First-principles data

With GLLB-SC, we obtain for InO4V [No. 88] (applied [100]–[001] shear of +4.5%) a calculated smallest direct gap of 3.467 eV.